First-principles data

* Ta3VN4 [P-6m2], (11-20) surface, 4.3 Å film: r2SCAN+D3(BJ) (remark: doubtful: it includes the strain energy of another functional's geometry) surface energy 3.8 J/m²